GGA-PBEsol run on rhombohedral ZnGeO3 (R-3), on the lattice of ZnSnO3 (remark: doubtful) finished: relative permittivity εr (electronic contribution, averaged over directions) = 5.224, mean long-wavelength refractive index = 2.286
GGA-PBEsol run on tetragonal MgCsAs (P4/nmm) (remark: doubtful) finished: relative permittivity εr (electronic contribution, averaged over directions) = 7.420, mean long-wavelength refractive index = 2.724
HLE16 run on CoPS (P213) (remark: doubtful) finished: relative permittivity εr (electronic contribution, averaged over directions) = 24.33, mean long-wavelength refractive index = 4.933
r²SCAN+D3(BJ)-ATM run on Be2Zn3S4Se (I-4m2), +2.4% shear strain between [100] and [001] finished: relative permittivity εr (electronic contribution, averaged over directions) = 5.375, mean long-wavelength refractive index = 2.318
r2SCAN meta-GGA run on Ca2H3Cl (P-3m1) finished: relative permittivity εr (electronic contribution, averaged over directions) = 4.198, mean long-wavelength refractive index = 2.049, birefringence n∥ − n⊥ relative to the optic axis = -0.165
GGA-PBEsol run on monoclinic AgY3O6 (P2/m) (remark: doubtful) finished: relative permittivity εr (electronic contribution, averaged over directions) = 5.539, mean long-wavelength refractive index = 2.353
GGA-PBEsol run on monoclinic Ga2MgTe2Se2 (C2) finished: relative permittivity εr (electronic contribution, averaged over directions) = 8.161, mean long-wavelength refractive index = 2.857
r²SCAN+D4 run on tetragonal CdMgS2 (P-4m2) finished: relative permittivity εr (electronic contribution, averaged over directions) = 4.519, mean long-wavelength refractive index = 2.126, birefringence n∥ − n⊥ relative to the optic axis = -0.009
GGA-PBEsol run on trigonal TiZrHfBa3O9 (P3m1) finished: relative permittivity εr (electronic contribution, averaged over directions) = 5.351, mean long-wavelength refractive index = 2.313, birefringence n∥ − n⊥ relative to the optic axis = -0.004
GGA-PBEsol run on cubic TaKO3 (Pm-3m), started as P4mm finished: relative permittivity εr (electronic contribution, averaged over directions) = 5.452, mean long-wavelength refractive index = 2.335, birefringence n∥ − n⊥ relative to the optic axis = 0.000 [experiment: electronic permittivity 4.592, refractive index 2.2425 (at 589 nm)]
r²SCAN+D3(BJ)-ATM run on tetragonal In2Ba3O6 (I4/mmm), +2% biaxial strain in the (110) plane, other dimensions held finished: relative permittivity εr (electronic contribution, averaged over directions) = 4.255, mean long-wavelength refractive index = 2.063
r²SCAN+D3(BJ) run on tetragonal Zn2CdMg2O5 (I-4m2) finished: relative permittivity εr (electronic contribution, averaged over directions) = 3.825, mean long-wavelength refractive index = 1.956
r2SCAN meta-GGA run on monoclinic CsAsF4 (C2) finished: relative permittivity εr (electronic contribution, averaged over directions) = 2.124, mean long-wavelength refractive index = 1.457
AK13 run on monoclinic wolframite NbScO4 finished: relative permittivity εr (electronic contribution, averaged over directions) = 5.023, mean long-wavelength refractive index = 2.241
GGA-PBEsol run on trigonal ScRbGeBr6 (P312) finished: relative permittivity εr (electronic contribution, averaged over directions) = 3.776, mean long-wavelength refractive index = 1.943, birefringence n∥ − n⊥ relative to the optic axis = -0.323
GGA-PBEsol run on trigonal ZnCdMg2Se4 (P3m1) (remark: doubtful) finished: relative permittivity εr (electronic contribution, averaged over directions) = 5.999, lattice thermal conductivity at 300 K, averaged over x, y and z = 5.472 W/(m·K), κL (⊥ c, 300 K) = 6.361 W/(m·K), κL along the c axis at 300 K = 3.693 W/(m·K), average lattice thermal conductivity of the isotopically pure crystal at 300 K = 5.671 W/(m·K), mean long-wavelength refractive index = 2.449
AM05 run on tetragonal AlHg2LiSe4 (I-4) (remark: doubtful) finished: relative permittivity εr (electronic contribution, averaged over directions) = 7.810, mean long-wavelength refractive index = 2.795
AK13 run on monoclinic GaInMg4Sb2N8 (Pm) finished: relative permittivity εr (electronic contribution, averaged over directions) = 4.860, mean long-wavelength refractive index = 2.204
r2SCAN meta-GGA run on rhombohedral SbAsN6 (R3), +0.5% uniaxial strain along [11-20] (remark: doubtful) finished: relative permittivity εr (electronic contribution, averaged over directions) = 8.907, mean long-wavelength refractive index = 2.985
r2SCAN meta-GGA run on rhombohedral Sr2PAt (R-3m) finished: relative permittivity εr (electronic contribution, averaged over directions) = 5.379, mean long-wavelength refractive index = 2.319, birefringence n∥ − n⊥ relative to the optic axis = -0.045
GGA-PBEsol run on orthorhombic Au2BaSiSe4 (I222) (remark: doubtful) finished: relative permittivity εr (electronic contribution, averaged over directions) = 8.334, mean long-wavelength refractive index = 2.887
r2SCAN meta-GGA run on trigonal Zr2HfSiC4 (P3m1) (remark: doubtful) finished: relative permittivity εr (electronic contribution, averaged over directions) = 12.45, mean long-wavelength refractive index = 3.529
SG4 run on Cs2Rb2OAt2 (I4/mmm) (remark: doubtful) finished: relative permittivity εr (electronic contribution, averaged over directions) = 3.313, mean long-wavelength refractive index = 1.820
GGA-PBEsol run on monoclinic ZnMgSe2 (Cm) finished: relative permittivity εr (electronic contribution, averaged over directions) = 5.927, mean long-wavelength refractive index = 2.435